A Br atom (in Br2Hf; bonded to Hf; one of 2 alike) of the adsorbed product of the step O-H* + O-HfBr3* → (O)2HfBr2* + HBr (earlier: HfBr4 binds at O-H and loses Br as HBr) on SiO2 (amorphous, 4.1 surface OH per nm²) (coverage 0.69 × 10¹⁴ cm⁻²) was studied in PBEsol ΔSCF on r²SCAN+rVV10 geometries (remark: its lab check passed, but had no case like this; one small patch, and a learned potential made the glass; the surface is metastable, as it has a lower form; the product may have lower forms), where its core-level Br 3d5/2 binding energy (from the vacuum level of the adsorbate-free surface, calibrated to one measured line) equals 75.52 eV.
A Br atom (bonded to Ti; accepting an H bond from O; one of 2 alike) of intact adsorbed TiBr4 on Al2O3 (amorphous, 7.2 surface OH per nm²) (coverage 0.90 × 10¹⁴ cm⁻²) was studied in r²SCAN ΔSCF on r²SCAN+rVV10 geometries (remark: its lab check passed, but had no case like this; one small patch, and a learned potential made the glass; the surface is metastable, as it has a lower form; partly dissociated, with a bond stretched by over 18%; a bond of the surface opens), where its core-level Br 3d5/2 binding energy (from the vacuum level of the adsorbate-free surface, calibrated to one measured line) equals 73.57 eV.